Np2CrTl3S6 in C2/m
functional: r²SCAN
nearest neighbours (Cr–S): 2.50 Å
nearest neighbours (Np–S): 2.80 Å
nearest neighbours (Tl–S): 3.19 Å

TiBeRbSe3 in P21/m
functional: r2SCAN+rVV10
nearest neighbours (Be–Se): 2.20 Å
nearest neighbours (Ti–Se): 2.52 Å
nearest neighbours (Rb–Se): 3.38 Å

Ga2Mn6C in P4/mmm
functional: r²SCAN
nearest neighbours (Mn–C): 1.96 Å
nearest neighbours (Mn–Mn): 2.70 Å
nearest neighbours (Mn–Ga): 2.73 Å

Ti5Ge2As2 in Cmce
functional: r²SCAN
nearest neighbours (Ge–Ge): 2.55 Å
nearest neighbours (Ti–As): 2.58 Å

Ra2Au in Pnnm
functional: r²SCAN
nearest neighbours (Ra–Au): 3.38 Å

CsCeZnS3 in Cmcm
functional: r2SCAN+rVV10
nearest neighbours (Zn–S): 2.30 Å
nearest neighbours (Ce–S): 2.84 Å
nearest neighbours (Cs–S): 3.53 Å

Fe10O11F9 in Pm
functional: r2SCAN+U
nearest neighbours (Fe–O): 1.86 Å
nearest neighbours (Fe–F): 2.00 Å

LaMg2P2 in P-3m1
functional: r²SCAN
nearest neighbours (Mg–P): 2.57 Å
nearest neighbours (La–P): 3.09 Å